Computed values

Formula; Space group; Theory; Result
sulvanite-type copper niobium sulfide; -; r2SCAN; E(VB) − E(VB−1) 0.00 eV
orthorhombic Cu2Pt3Mg; Cmmm; r2SCAN; "electric field gradient Vzz at Mg -0.86 ×10²¹ V/m²; η of the EFG at Mg 0.29; absolute value of the nuclear quadrupole coupling constant of magnesium 4.15 MHz; highest zero-field quadrupole resonance frequency of the Mg nuclei 1.22 MHz"
hexagonal GaFe2; P6_3/mmc; r2SCAN; "worst-axis resistivity scaling figure of merit ρ0 × λ 12.0 ×10⁻¹⁶ Ω m²; current spin polarization 76 %"
rhombohedral Al5Y9S21; R3; r2SCAN; "average Bader volume of Y 14.6 Å³; average Bader volume of Al 4.8 Å³; average Bader volume of S 27.7 Å³"
tetragonal CoFe2; P4/mmm; r2SCAN; total magnetic moment per atom 2.45 μB/atom
AgCrTiSe4; Ima2; r2SCAN; volume per atom 22.4 A^3/atom
orthorhombic PtY7S5; Cmcm; r2SCAN; "shear modulus 47.1 GPa; E-modulus 120 GPa; ν 0.28; ρ 5.54 g/cm3; modulus of hydrostatic compression 89.5 GPa; A^U 0.35"
monoclinic VTaTi2C4; P2/m; r2SCAN; "shear modulus 217 GPa; E-modulus 518 GPa; ν 0.20; ρ 7.72 g/cm3; modulus of hydrostatic compression 285 GPa; A^U 0.03"